First-principles data

formula  symmetry  method  E_form [eV/atom]
KAgCl2  P4/mmm  PET-OMat-S (machine-learned potential)  -1.27